DFT results

Crystal & Case & Method & Remark & Bond dissociation energy at 0 K [eV] \\
\hline
reaction ZrCl$_2$Br$_2$(g) → ZrClBr$_2$(g) + Cl(g) & - & ωB97M-V//ωB97X-D3(BJ) & not checked against measurements & 4.84 \\
the gas-phase dissociation GaBrI → GaI + Br & - & ωB97M-V//ωB97X-D3(BJ) & not checked against measurements & 1.55 \\
dissociation of gaseous CHF$_2$CHF$_2$ into two CHF$_2$ fragments & parent molecule: 1,1,2,2-tetrafluoroethane & r2SCAN-D4//ωB97X-D3(BJ) & not checked against measurements & 3.64 \\
gas-phase dissociation AlF3(py) → AlF3 + pyridine & py: pyridine & PBE0-D3(BJ)//ωB97X-D3(BJ) & not checked against measurements & 1.85 \\
reaction SiHI$_2$(g) → SiI$_2$(g) + H(g) & - & r2SCAN-D4//ωB97X-D3(BJ) & not checked against measurements & 2.28 \\
reaction FeOF$_2$(g) → FeF$_2$(g) + O(g) & - & ωB97M-V//ωB97X-D3(BJ) & not checked against measurements; unsure, as CCSD(T) disagrees; the double hybrid and the other functionals disagree & 1.85 \\
gas-phase dissociation SbMe3 → SbMe2 + CH3 & - & PBE0-D3(BJ)//ωB97X-D3(BJ) & not checked against measurements & 2.46 \\
the gas-phase dissociation AlH(SiMe3) → Al(SiMe3) + H & - & PBE0-D3(BJ)//ωB97X-D3(BJ) & not checked against measurements & 2.36 \\